Calculated properties

- ordered Ge0.5Sn0.5Te (P4/mmm, No. 123), under +3% shear between [001] and [110]: LDA energy relative to the unstrained structure 1.792 meV/atom, tangential stress 0.682 GPa
- Ag2Se3 (Immm, No. 71), lattice parameters set to Ag2Te3 values: HSE06 density of states N(E) averaged over approximately E_F ± 0.2 eV 0.309 states/eV per atom
- Rb2NaLaF6 (I4/m, No. 87): PET-MAD-S 1.6 (machine-learned potential) (remark: without LO-TO splitting) highest-frequency Γ mode without LO–TO splitting 451 cm^-1
- Mn2GeBr6 (P-31m, No. 162): rev-vdW-DF2 (remark: without LO-TO splitting) highest-frequency Γ mode without LO–TO splitting 199 cm^-1
- CrS (P63/mmc): HSE06 (remark: not the ground state; doubtful: it includes the strain energy of another functional's geometry) formation enthalpy -0.6 eV atom⁻¹ [observed: CrS (monoclinic, C2/c): formation enthalpy = -155.6 kJ/mol (298 K)]
- Cu3AgTiTe4 (I222), -0.8% biaxial strain in the (001) plane: PBEsol average electron effective mass 0.80 m0
- Hf3Nb4N7 (C2/m, No. 12): HISS computed band gap 0.0 eV
- Be2CuGaTe4 (I-42m, No. 121): TASK harmonic mean of the directional hole effective masses 0.307 m0
- MnFe3B4 (Pmm2, No. 25): PBEsol (remark: without LO-TO splitting) highest-frequency Γ mode without LO–TO splitting 762 cm^-1
- In2AlGa3Se6 (P-1, No. 2), ordering with P-1 symmetry, 20% of pairs unlike: r2SCAN+D3(BJ) (remark: doubtful: it includes the strain energy of another functional's geometry) total-energy difference E − E(ordered Cm) 8.094 meV/atom
- CaPt6B2 (P6/mmm), at 1.5 GPa: PBEsol+SOC volume 16 A^3/atom
- CaTiP2O8 (C2/m, No. 12), (100) plane strained biaxially by +2.4%: HSE06 computed band gap 4.0 eV
- Co6PtNi (C2/m, No. 12): HISS computed band gap 0.0 eV
- ScRu2Sb2 (I4/mmm, No. 139): PET-MAD-S 1.6 (machine-learned potential) lowest q = 0 optical phonon frequency ν_opt (minus sign if imaginary) 51.66 cm^-1
- RuCu11 (C2/m, No. 12): PET-OMat-S (machine-learned potential) (remark: without LO-TO splitting) highest-frequency Γ mode without LO–TO splitting 253 cm^-1
- PbGe2Cl6 (C2/m, No. 12), -3% uniaxial deformation along [100], cell otherwise fixed: HSE06 average electron effective mass 0.51 m0
- BaSrSn2Se4 (P2/m): r2SCAN Debye temperature derived from elastic moduli 232.7 K
- Pd2PtCd2S8 (C2/m, No. 12): HSE06 computed min. direct gap 1.232 eV
- NbW3S4Se4 (P-6m2): rev-vdW-DF2 volume 19 A^3/atom
- PtZr (Pm-3m): AM05 (remark: doubtful: it includes the strain energy of another functional's geometry) formation enthalpy -0.9 eV atom⁻¹ [observed: PtZr (Cmcm): formation enthalpy = -190 kJ/mol]
- BaCu2Bi4 (Cmmm), +0.8% biaxial strain in the (010) plane: rev-vdW-DF2 volume 28 A^3/atom
- UNi4Al (F-43m, No. 216), (001) plane strained biaxially by +1%: r2SCAN (remark: without LO-TO splitting) highest-frequency Γ mode without LO–TO splitting 371 cm^-1
- VNi5As (P4/mmm, No. 123): PBEsol+DMFT largest lasting magnetic moment of any d shell in the paramagnetic regime 0.833 μB, max. instantaneous d moment 2.034 μB, m*/m_band 1.610
- YMnFeGe2 (I-4m2), +0.75% biaxial strain in the (001) plane: PBEsol cell length a 3.917 Å, c lattice constant 10.39 Å, density ρ 7.186 g/cm3, mean nearest-neighbour (NN) spacing 2.501 Å, shortest Fe–neighbor distance in the first coordination shell 2.364 Å, distance from Fe to its farthest first-shell neighbor 2.364 Å
- Ni6Pd2Sn3Sb (Pmm2), +1% uniaxial strain along [001]: HSE06 computed band gap 0.0 eV
- Fe4Pt3Mn (Pmmm, No. 47): PBEsol formation enthalpy -0.1 eV atom⁻¹
- MoNi7 (P-6m2), +0.5% biaxial strain in the (0001) plane: HSE06 volume 11 A^3/atom
- FeGaI6 (Cm, No. 8), at 1 gigapascals: r2SCAN+D3(BJ) largest on-site spin moment 3.663 μB
- CaMg2CrSe4 (Fmmm): PBEsol (remark: not the ground state; doubtful: it relaxed to a cell whose proportions differ from the given one's by over 8%) formation enthalpy -1.1 eV atom⁻¹
- Ga3Al5N7As (P3m1): PBEsol volume 12 A^3/atom
- CaPtGa6 (P4/mmm, No. 123): PET-OMAD-S (machine-learned potential) (remark: without LO-TO splitting) highest-frequency Γ mode without LO–TO splitting 248 cm^-1
- Ti2Mn2Ir2GaAl (P-4m2): r2SCAN (remark: doubtful) second-order elastic constant C13 137.8 GPa, second-order elastic constant C33 172.8 GPa, second-order elastic constant C44 112.0 GPa, largest on-site spin moment 3.560 μB, orbital contribution to the magnetic moment of the most magnetic element 0.051 μB, VRH Poisson's ratio 0.352